First-principles data

[LDA] AlB2P2As (#4), neutral As_P defect (next to 4 B), supercell size: 48 atoms, reference: pure elements (remark: doubtful: it includes the strain energy of another functional's geometry): defect formation energy = 0.38 eV
[r²SCAN] ErAgSi (#189): mean atomic volume = 19.5 Å^3/atom
[r2SCAN+D3(BJ)] YPt2Cu (#123), neutral H_i defect, supercell size: 32 atoms, reference: pure elements (remark: doubtful): defect formation energy = 0.58 eV
[HISS] BiTe2 (#12), two-dimensional crystal, 3-layer stack (remark: doubtful): effective mass of electrons = 0.38 m_0
[HSE06] W4AlSe8 (#216), Cl_Se defect (4-fold site), substitution level 1/16: DOS near EF (about ±0.4 eV) = 0.240 states/eV per atom
[vdW-DF-cx] La3IrNi2Zn3 (#189), (10-10) slab, t_film = 12.3 Å: DOS near EF (about ±0.2 eV) = 0.715 states/eV per atom
[HSE12s] ScAl2 (Cmmm): DOS near EF (about ±0.4 eV) = 0.324 states/eV per atom
[HSE06] EuCuOSe (#129), (100) slab, t_film = 7.8 Å: magnetization M = 1.52 μB per atom
[HSE12] AuHS (#39): calculated bandgap = 3.26 eV
[vdW-DF3-opt2] Ba8CuGa2 (#12), (001) slab, t_film = 15.0 Å: calculated bandgap = 0.00 eV
[PBEsol] calcium orthovanadate (Ca3V2O8) (#12): heat of formation = -2.84 eV atom⁻¹; vs experiment: Ca3V2O8 (R3c): formation enthalpy = -3782.5 kJ/mol (298 K)
[PBEsol] Sn2Si5CGe6 (#1), neutral Cu_i defect, supercell size: 28 atoms, reference: pure elements (remark: doubtful): defect formation energy = 0.34 eV
[r²SCAN] CaAgF4 (#88), (110) slab, t_film = 8.1 Å (remark: doubtful: the cells may differ in a second way, such as a distortion that only some of them made, so their differences needn't come from the stated change): surface energy per unit area = 0.45 J/m2
[PBEsol] SrGaP (#62), (001) slab, t_film = 8.7 Å: calculated bandgap = 0.00 eV
[r²SCAN] Y8SiSe3S4 (#166), I_Se defect, substitution level 1/6: ΔE_sub = 2.51 eV
[r²SCAN] Cu2AlBS4 (#82), (100) slab, t_film = 7.6 Å: calculated bandgap = 1.46 eV
[PBEsol] Sc2V3O8 (#12): bulk modulus = 188 GPa
[rev-vdW-DF2] PbSnSe2 (P4/nmm), (100) surface, 6.5 Å film: calculated bandgap = 0.30 eV
[HSE06] AuIn (#194), Hg_In defect, substitution level 1/16: ΔE_sub = 0.54 eV
[PBEsol] Heusler TiPd2Al, Hf_Ti defect, substitution level 1/8: ΔE_sub = -0.18 eV
[MS1] TaMnFeSn (#216) (remark: doubtful: it includes the strain energy of another functional's geometry): heat of formation = -0.17 eV atom⁻¹
[HSE06] V6Ga2C, (101) slab, about 9 Å thick, orientation given in the ordered crystal's axes, with tantalum in place of the outermost vanadium: calculated bandgap = 0.00 eV
[r²SCAN] K2YScTe4 (#10), neutral V_K defect (site 2 of 2), supercell size: 32 atoms, reference: pure elements (remark: doubtful): defect formation energy = 2.79 eV
[HISS+SOC] Sr2La4Sn3O2 (#139), (101) slab, t_film = 4.8 Å: CBM depth below vacuum = 2.05 eV
[r2SCAN+SOC] W2AlGe3 (Amm2): DOS near EF (about ±0.4 eV) = 0.312 states/eV per atom, energy of mixing ΔE_mix (reference states: WGe2 and WAl2, both in space group I4/mmm) = -74.19 meV/atom
[HISS] Hf2NbGa (#123), (110) slab, t_film = 12.1 Å: DOS near EF (about ±0.2 eV) = 0.806 states/eV per atom
[SOGGA] SrAgCu2Sb2 (#164): DOS near EF (about ±0.2 eV) = 0.450 states/eV per atom
[LDA] Hg2ZnSe3 (P3m1), Cl substituting for Se (next to 4 Hg), 1 in 12 (remark: doubtful: it includes the strain energy of another functional's geometry): ΔE_sub = -0.09 eV
[EAM (force field)] Ag2Pt3Cu3 (#166): mean atomic volume = 13.9 Å^3/atom
[PBEsol] Rh5In7 (I4mm), neutral In vacancy (site 2 of 3), 36-atom cell: DOS near EF (about ±0.4 eV) = 0.607 states/eV per atom
[EV93] La3RuSn (#11), (010) slab, t_film = 3.6 Å: E_vac − EF = 2.00 eV
[HSE06] AgZn4 (#139): DOS near EF (about ±0.2 eV) = 0.231 states/eV per atom